Computed values

We ran DFT-PBE on the neutral Va$_{N}$ defect (site 3 of 6) in In$_2$GaN$_3$ (space group P3m1) (periodic cell with 36 atoms) and found that its mean outward shift of the defect site's first shell of neighbours is 0.051 Å and its largest shift of a host atom is 0.328 Å.

When the N$_{O}$ defect (site 2 of 6) in ordered Hf$_{0.75}$Zr$_{0.25}$O$_2$ (space group Pmm2) (doped with 3.12% nitrogen) is calculated with DFT-PBEsol, the net spin moment of the cell is 1 μB.

We ran DFT-PBEsol on a (010)-oriented ordered Ga$_{0.25}$Al$_{0.75}$N surface (space group Cm) (7.8 Å thick) and found that its mean distance to the nearest neighbour is 1.851 Å, its distance between the film's outermost nuclei is 6.360 Å and its shortest distance between two atoms is 1.790 Å.

We ran PW91 on a (10$\bar{1}$0)-oriented PdNi surface (space group R$\bar{3}$m) (3.8 Å thick) and found that its work function is 4.77 eV.

We ran DFT-PBEsol on MoSi (space group P2$_1$3) and found that its volume is 14.2 Å³ per atom.

When ordered Mg$_{0.5}$Zn$_{0.5}$O (space group P3m1) is calculated with DFT-PBE, the lattice constant a is 3.298 Å and the lattice constant c is 5.203 Å.

When a (100)-oriented Li$_2$Sn$_5$ surface (space group P4/mbm) (10.2 Å thick) is calculated with DFT-PBEsol, the density of states within about 0.2 eV of the Fermi level is 0.500 states/eV per atom.

We ran RPBE on the (010) surface of TiNbSi4 (space group Amm2) (7.0 Å film) and found that its density of states within about 0.2 eV of the Fermi level is 0.505 states/eV per atom.

When a (10$\bar{1}$0)-oriented hexagonal close-packed Ag surface (7.5 Å thick) is calculated with revPBE (remark: doubtful), the density of states within about 0.2 eV of the Fermi level is 0.271 states/eV per atom.

When the (100) surface of Cu5Al (space group C2/m) (6.3 Å film) is calculated with DFT-PBE, the surface energy is 1.33 J/m².

We ran MACE-MPA-0 (machine-learned potential) on ScBi2FeO6 (space group R3) (remark: not the ground state) and found that its volume is 13.7 Å³ per atom.

We ran DFT (r2SCAN) on a (111)-oriented L12 Co$_3$Pt surface (8.3 Å thick) and found that its calculated band gap is 0.00 eV.

When the Au$_{Cu}$ defect in tolbachite (CuCl$_2$) (doped with 8.33% gold) is calculated with PBE+D3(BJ), the lattice constant a is 6.930 Å, the lattice constant b is 3.329 Å, the lattice constant c is 6.618 Å, the mean distance from the doped site to its 4 nearest neighbours is 2.334 Å and the change in volume per atom is 1.528 %.

When a (101) film of RuNiSi4 (about 13 Å thick ({111} on the underlying cubic axes), with Al for the outermost Si) is calculated with DFT-PBEsol, the work function is 4.33 eV.

We ran DFT-PBEsol on a (110)-oriented half-Heusler ZrCoBi surface (8.8 Å thick) (remark: doubtful: it includes the strain energy of another functional's geometry) and found that its surface energy is 1.65 J/m².

When the N$_{O}$ defect in rutile-type RhO$_2$ (sublattice concentration 1/16) is calculated with DFT-PBEsol, the substitution energy is 2.19 eV.

When the neutral Ga$_{Al}$ defect in Al$_2$InGa$_3$N$_3$P$_3$ (space group P31m) (36 atoms per supercell, pure elements as reference) is calculated with DFT (LDA) (remark: doubtful: it includes the strain energy of another functional's geometry), the defect formation energy is 1.36 eV.

When the (11-20) surface of CdZnO2 (space group R3m) (6.9 Å film) is calculated with DFT (LDA), the electron affinity is 5.21 eV.

When a (100)-oriented In$_3$PAsSb surface (space group Imm2) (8.9 Å thick) is calculated with DFT-PBE, the mean distance to the nearest neighbour is 2.651 Å, the distance between the film's outermost nuclei is 7.305 Å and the shortest distance between two atoms is 2.555 Å.

We ran PET-OMAD-S (machine-learned potential) on B1 CaSe and found that its volume is 25.3 Å³ per atom.

We ran SCAN on a (100)-oriented NbNO surface (space group I4$_1$md) (7.8 Å thick) and found that its electron affinity is 4.83 eV.

When Na2CuF4 (space group P21/c) is calculated with DFT-PBEsol, the largest spin moment on one atom is 0.694 μB.

We ran PET-OMAD-S+D3(BJ) (machine-learned potential) on WMoTe$_2$Se$_2$ (space group Pm) and found that its volume is 21.0 Å³ per atom.

We ran DFT-PBEsol on a (100)-oriented ordered CsCl$_{0.2}$Br$_{0.8}$ surface (space group I4/m) (11.3 Å thick) and found that its electron affinity is 1.36 eV.